CdAg2GeSe4 (No. 82)
functional: DFT-r2SCAN
magnetic moment: 0.00 μB per atom

Mn2LuPbTe8 (No. 38)
functional: r2SCAN+rVV10
magnetic moment: 0.00 μB per atom